C12H12O4 [C2/m], at 4.5 GPa | rev-vdW-DF2 | theoretical Eg^dir: 4.280 eV
Pb7STe6 [R-3m] | r²SCAN | theoretical electronic band gap: 0.9 eV
AsS [P63mc] | LDA (remark: doubtful) | DOS within ~0.2 eV of EF: 0.829 states/eV per atom
La2Ni4CoSi3 [P-4m2], +5.4% shear strain between [100] and [001] | PBEsol+DMFT | maximum dynamically screened moment of a d shell in the paramagnetic state: 1.462 μ_B | largest instantaneous d-electron local moment: 1.804 μ_B
MoRaF6 [R-3m], +2% biaxial strain in the (11-20) plane, other dimensions held | r²SCAN | average nearest-neighbour interatomic distance: 2.079 Å | shortest F nearest-neighbour distance: 1.947 Å | longest F bond length in the first coordination shell: 1.981 Å
Zn3CdS3Se [P3m1] | LDA | theoretical Eg^dir: 0.716 eV
Pb5SSe3Te [R3m] | r²SCAN | formation energy: -0.6 eV per atom
Ga2Sr3As4 [C2/c], -0.8% biaxial strain in the (100) plane | HSE | a-axis lattice constant: 13.64 Å | b lattice parameter: 10.44 Å | cell length c: 6.773 Å | theoretical density: 4.835 g/cm3 | average nearest-neighbour interatomic distance: 2.676 Å | shortest Ga nearest-neighbour distance: 2.465 Å [experiment: unstrained Ga2Sr3As4 (C2/c): density 4.847 g/cm³ (single crystal, 200 K, calculated from X-ray cell)]